First-principles data

Ce-substituted beta-Ga$_{2}$O$_{3}$ (C2/m, Ga-site fraction 1.67%, dopant concentration 6.3×10²⁰ cm⁻³), periodic array of neutral dopants, site beside 6 O, at the undoped r2SCAN lattice, no spin-orbit coupling / TASK on r2SCAN geometries (remark: the same calculation in HSE06 missed its lab check; dopant states pin the Fermi level, so the carrier count is an estimate) / Fermi energy E$_{F}$ above the valence-band maximum (VBM) 4.448 eV / blue shift of the absorption edge 0.388 eV
freestanding monolayer h-BN, recoil ejection of N from the surface, kick 25° from the outward normal at a random open azimuth to the N atom, which has 3 N-B bonds to the surface and is outermost, 4.06 nm² cell at 0 K / r2SCAN molecular dynamics (remark: not checked against measurements) / estimated residual outward kinetic energy of N after escape, for a recoil energy of 20.71 eV 1.41 eV
RhCl3 adsorbed on Rh(111) precovered with 11.9 H per nm², 1.01 nm² cell / rev-vdW-DF2 (remark: this method missed its lab check on clean surfaces) / adsorption energy ΔE$_{ads}$ (exothermic negative) -3.78 eV
decomposition of surface-bound SiH$_{2}$Cl$_{2}$ to surface-bound SiHCl$_{2}$ and H on Si-terminated IrSi(011) (b < a < c) bearing an Si precoverage of 7.6 per nm², 1.57 nm² cell / rev-vdW-DF2 (remark: this method missed its lab check on clean surfaces' barriers) / transition-state energy relative to the adsorbed reactant 0.16 eV / apparent activation energy relative to the gas-phase reactant -0.27 eV / TS energy shift, covered minus clean surface, gas-referenced 0.13 eV